Computed values

crystal & symmetry & functional & result \\
\hline
KSrTlCl$_{6}$ & P312 & DFT (r2SCAN) & formation energy from the elements -1.83 eV atom⁻¹ \\
InGa$_{2}$Sb$_{3}$ & I-4m2 & DFT (PBEsol) & bulk modulus B$_{0}$ 48 GPa \\